Simulation summary

Q: What does PET-MAD-S 1.6 (machine-learned potential) give for Ta2NbWC4 (#160)?
A: The bulk modulus is 280 GPa.

Q: What does LDA give for Si5C3 (P-43m)?
A: The bulk modulus is 172 GPa.

Q: What does optB88-vdW give for GaSb?
A: The bulk modulus is 45 GPa.
Experimentally, it has a bulk modulus of 56.35 GPa (zincblende, single crystal, 300 K).

Q: What does Stillinger-Weber (force field) give for Hg3Zn3S5Te (#156)?
A: The bulk modulus is 88 GPa.